With SevenNet-l3i5 (machine-learned potential), we obtain for Al2Ti2GeO9 [C2/m] a formation energy of -2.53 eV/atom.
With PET-MAD-S 1.6+D3(BJ) (machine-learned potential), we obtain for La2SeF2Cl2 [R-3m] a formation energy of -3.40 eV/atom.
With HSE06+D3(BJ), we obtain for Ga5Al3Se5S3 [P3m1] (remark: doubtful: it includes the strain energy of another functional's geometry) a formation energy of -0.78 eV/atom.
Calculations on CaO3 [Aea2] with r2SCAN meta-GGA yield a formation energy of -1.58 eV/atom.
With DFT (PBEsol), we obtain for MgZr6Bi2 [P-62m] a formation energy of -0.19 eV/atom.
With r2SCAN+SOC, we obtain for Ga6PAs5 [C2] (remark: doubtful: it includes the strain energy of another functional's geometry) a formation energy of -0.47 eV/atom.
Calculations on Ti3Ge [Cmcm] with r2SCAN meta-GGA yield a formation energy of -0.47 eV/atom.
Calculations on Pb3SSeTe [C2/m] with SevenNet-0 (machine-learned potential) yield a formation energy of -0.51 eV/atom.
With BLYP, we obtain for BaMg2Ag2Ga2 [R-3m] (remark: doubtful: it includes the strain energy of another functional's geometry) a formation energy of -0.33 eV/atom.
Calculations on W2C3 [Imm2] with vdW-DF2 (remark: doubtful: it includes the strain energy of another functional's geometry) yield a formation energy of 0.71 eV/atom.
Calculations on In4Al4AsP5Sb2 [P1] with r2SCAN meta-GGA yield a formation energy of -0.43 eV/atom.
Calculations on AgCd2AlO4 [I-42m] with DFT-LDA (remark: doubtful: it includes the strain energy of another functional's geometry) yield a formation energy of -1.55 eV/atom.
With SCAN, we obtain for Hf2Ge [I4/mcm] (remark: doubtful: it includes the strain energy of another functional's geometry) a formation energy of -0.72 eV/atom.
With DFT (PBEsol), we obtain for CdHg4SeTe4 [P1] a formation energy of -0.20 eV/atom.
With r2SCAN meta-GGA, we obtain for TiMnSb [P4/nmm] (remark: doubtful: it includes the strain energy of another functional's geometry) a formation energy of -0.23 eV/atom.
Calculations on Y2Sc2Cu4O4Te3Se [I4mm] with MS0 (remark: doubtful: it includes the strain energy of another functional's geometry) yield a formation energy of -1.90 eV/atom.
Calculations on KTlInF7 [Amm2] with MS2 (remark: doubtful: it includes the strain energy of another functional's geometry) yield a formation energy of -2.25 eV/atom.
With r2SCAN meta-GGA, we obtain for Cs2Ru4AsP3 [Amm2] a formation energy of -0.69 eV/atom.
Calculations on LaYRuCu [F-43m] with HSE06 hybrid DFT (remark: doubtful: it includes the strain energy of another functional's geometry) yield a formation energy of -0.26 eV/atom.
With DFT-LDA, we obtain for Nb6AlGaC2 [Amm2] (remark: doubtful: it includes the strain energy of another functional's geometry) a formation energy of -0.52 eV/atom.
Calculations on HfTiRu [Cmcm] with MACE-MPA-0 (machine-learned potential) yield a formation energy of -0.48 eV/atom.
With DFT (PBEsol), we obtain for Sc2MnGe2 [P4/mbm] (remark: not the ground state) a formation energy of -0.67 eV/atom.
With PET-OMat-S (machine-learned potential), we obtain for La4Ag3Sn [I4/mmm] a formation energy of -0.41 eV/atom.
With r2SCAN+D3(BJ), we obtain for Pt2SeS3 [P-3m1] a formation energy of -0.49 eV/atom.
Calculations on IrRu3Pt2Ni2Si8 [Cm] with N12 yield a formation energy of -0.73 eV/atom.
With MS1, we obtain for YBiO3 [R-3] (remark: doubtful: it includes the strain energy of another functional's geometry) a formation energy of -2.41 eV/atom.
With r2SCAN meta-GGA, we obtain for Y2TaNbSe8 [C2] a formation energy of -1.30 eV/atom.
Calculations on Hg3In2GaTe3I3 [P31m] with r2SCAN+D3(BJ) yield a formation energy of -0.47 eV/atom.
With r2SCAN+SOC, we obtain for CaZn2GaAl [I-4m2] (remark: doubtful: it includes the strain energy of another functional's geometry) a formation energy of -0.36 eV/atom.
With AM05, we obtain for SrCdNi6O8 [Pm-3] (remark: doubtful: it includes the strain energy of another functional's geometry) a formation energy of -1.11 eV/atom.
Calculations on Ge2TiSiO8 [Pmmm] with HSE06 hybrid DFT yield a formation energy of -2.34 eV/atom.
With DFT (PBEsol), we obtain for In5P2Sb3 [Immm] a formation energy of 0.02 eV/atom.